{"formula": "diamond cubic Si", "case": "C–Zn defect pair (C_Si–Zn_Si), charge -1, spin 1/2, about Cs symmetry, nucleus: Si with 3 Si at 2.33 to 2.37 Å and 1 Zn at 2.51 Å, with the most spin, mean of 2 alike", "xc": "r²SCAN on HSE06 geometries", "remark": "the isotropic part lacks core polarization", "²⁹Si isotropic hyperfine coupling constant [MHz]": -123, "anisotropic ²⁹Si hyperfine constant b (A∥ = a + 2b) [MHz]": -23.0}
{"formula": "4H-SiC", "sg": "P6_3mc", "case": "Al–C defect pair (Al_Si–C_i), 4H polytype, charge 0, spin 1/2, on the quasi-cubic site of Si, about Cs symmetry, nucleus: Si with 4 C at 1.80 to 1.86 Å, 1.8 Å from the atom with the most spin, mean of 2 alike", "xc": "PBEsol on HSE06 geometries", "remark": "the isotropic part lacks core polarization", "²⁹Si isotropic hyperfine coupling constant [MHz]": -84.0, "anisotropic ²⁹Si hyperfine constant b (A∥ = a + 2b) [MHz]": -10.5}
{"formula": "HfSiO4", "sg": "I41/amd", "case": "vacancy of Hf, charge -1, spin 1/2, about C1 symmetry, nucleus: Si with 4 O at 1.63 Å, 3.45 Å from the atom with the most spin", "xc": "r²SCAN on HSE06 geometries", "remark": "this charge is never the stable one; the isotropic part lacks core polarization", "²⁹Si isotropic hyperfine coupling constant [MHz]": 1.49, "anisotropic ²⁹Si hyperfine constant b (A∥ = a + 2b) [MHz]": -0.35}
{"formula": "quartz (SiO2)", "sg": "P3_221", "case": "Al–F defect pair (Al_Si–F_i), charge -1, spin 1/2, about C1 symmetry, nucleus: Si with 4 O at 1.63 to 1.70 Å and 1 F at 1.75 Å, 1.7 Å from the atom with the most spin", "xc": "PBEsol on HSE06 geometries", "remark": "the isotropic part lacks core polarization", "²⁹Si isotropic hyperfine coupling constant [MHz]": 23.1, "anisotropic ²⁹Si hyperfine constant b (A∥ = a + 2b) [MHz]": -1.09}
{"formula": "beta-Si3N4", "case": "Y on the Si site, charge -2, spin 1/2, about Cs symmetry, nucleus: Si with 4 N at 1.65 to 1.81 Å, 2.9 Å from the atom with the most spin, mean of 2 alike", "xc": "PBEsol on HSE06 geometries", "remark": "this charge is never the stable one; the isotropic part lacks core polarization", "²⁹Si isotropic hyperfine coupling constant [MHz]": -12.0, "anisotropic ²⁹Si hyperfine constant b (A∥ = a + 2b) [MHz]": -11.4}
{"formula": "Si2N2O", "sg": "Cmc21", "case": "vacancy of N next to interstitial H, charge -1, spin 1/2, about C1 symmetry, nucleus: Si with 1 O at 1.63 Å and 3 N at 1.72 to 1.73 Å, 3.13 Å from the atom with the most spin", "xc": "r²SCAN on HSE06 geometries", "remark": "this charge is never the stable one; the isotropic part lacks core polarization", "²⁹Si isotropic hyperfine coupling constant [MHz]": -49.9, "anisotropic ²⁹Si hyperfine constant b (A∥ = a + 2b) [MHz]": -2.99}
{"formula": "zinc-blende SiGe", "sg": "F-43m", "case": "P–vacancy defect pair (P_Ge–V_Si), an ordered alloy, charge -2, spin 1/2, about Cs symmetry, nucleus: Si with 4 Ge at 2.40 to 2.44 Å, 4.44 Å from the atom with the most spin, mean of 2 alike", "xc": "PBEsol on HSE06 geometries", "remark": "rough, as it's sensitive to the k-mesh; the isotropic part lacks core polarization", "²⁹Si isotropic hyperfine coupling constant [MHz]": -7.74, "anisotropic ²⁹Si hyperfine constant b (A∥ = a + 2b) [MHz]": -1.79}
{"formula": "tetragonal ZrSiO4", "sg": "I4_1/amd", "case": "Si vacancy, charge -1, spin 1/2, about C1 symmetry, nucleus: Si with 4 O at 1.62 to 1.63 Å, 2.94 Å from the atom with the most spin", "xc": "HSE06", "remark": "the state is in doubt; the isotropic part lacks core polarization", "²⁹Si isotropic hyperfine coupling constant [MHz]": -0.17, "anisotropic ²⁹Si hyperfine constant b (A∥ = a + 2b) [MHz]": -0.49}